DFT results

a-SiO2 slab with 4.1 surface OH per nm², reaction [C5H9O2]* + MoCl5 → Cl* + [C5H9O2]MoCl4 at a full inhibitor layer of pivalic acid (bound by tBuCOOH + OH* → C5H9O2* + H2O; 2.8 per nm²), less one molecule per cell,, surface cell area 1.45 nm² by r2SCAN+rVV10 (remark: not checked against measurements; a higher saddle may lie on the way; an unconfirmed saddle; one patch of a glass that a learned potential made; the slab has a lower form) => ETS − E(separated reactants) 1.29 eV, energy barrier with respect to the adsorbed state 2.33 eV